Pd6CuSb in P4/mmm | r2SCAN | Drude plasma energy ħΩ_p 3.92 eV | root-mean-square Fermi velocity 3.76 ×10⁵ m/s | ρλ 13.4 ×10⁻¹⁶ Ω m² | plasma frequency along the direction where it is lowest 3.62 eV | ħω_p (max) 4.46 eV | product of bulk resistivity and mean free path (ρ0λ) along the optimal axis 9.97 ×10⁻¹⁶ Ω m²